First-principles data

Q: What does DFT-r2SCAN give for cubic LaAg₂In in Fm3̄m, No. 225?
A: The plasma energy ħω_p is 4.23 eV, the rms Fermi velocity ⟨v_F²⟩^(1/2) is 6.59 ×10⁵ m/s and the figure of merit ρ_0λ is 18.9 ×10⁻¹⁶ Ω m².